DFT results

Task: estimate the r2SCAN+rVV10//rev-vdW-DF2 result for the reaction SiN(CH3)2* → N(CH3)2* + Si* on Mo(110) (remark: not checked against measurements).
Answer: energy change of the surface reaction, each species adsorbed on its own -0.35 eV

Task: estimate the ωB97M-V//ωB97X-D3(BJ) result for the gas-phase dissociative ionization e⁻ + BMeBr → BBr⁺ + CH3 + 2 e⁻ (remark: not checked against measurements).
Answer: reaction threshold energy from thermochemistry at 0 K 12.49 eV

Q: What does PBEsol + spin-orbit coupling + Landauer transport give for S in fcc Ir (at the Σ3 (111)[1-10] coherent twin STGB) (on Ir sites, solute coverage 3.12 atoms/nm²) (remark: the same calculation in r2SCAN missed its lab check on pure metals' clean boundaries; may not be converged)?
A: The segregation-induced change in GB specific resistance is 0.301 fΩ m², the area-normalized resistance is 0.438 fΩ m², the average electron reflection coefficient is 44.3 % and the Landauer conductance divided by cross-sectional area is 1.010 ×10¹⁵ S/m².

Task: estimate the RPBE ΔSCF on r2SCAN+rVV10 geometries result for a surface Al atom (bonded to 6 Ru and 4 Al; level with the surface's top heavy atom; one of 8 alike) of bare RuAl(110) (remark: its lab check passed, but had no case like this).
Answer: aluminum 2p3/2 core-electron binding energy shift (ΔCEBE) from the same level in the substrate 0.11 eV